First-principles data

PET-OMat-S (machine-learned potential) gives RuCoNiSi₆ (P3m1, trigonal) a bulk modulus of 151 GPa.